Simulation summary

| crystal | space group | functional | remark | E_form [eV atom⁻¹] |
|---|---|---|---|---|
| Mn2GeBr6 | C2/m | r2SCAN+rVV10 | - | -1.21 |
| tetragonal Ca₅Se₄Te | #87 | HSE06 | - | -2.12 |
| monoclinic Ca₂Pd₂In | #15 | BEEF-vdW | - | -0.71 |
| triclinic HfZrVTe₄Se₂ | #1 | rVV10 | - | -0.73 |
| rhombohedral B₄PAsSb₂ | #160 | GGA-PBEsol | - | 0.18 |
| Nb5W4 | I4/mmm | SevenNet-l3i5 (machine-learned potential) | - | -0.08 |
| cubic CuGaGe | #216 | PBEsol+D3 | doubtful: it includes the strain energy of another functional's geometry | -0.05 |
| tetragonal ScHfTaO₆ | #102 | GGA-PBEsol | - | -3.33 |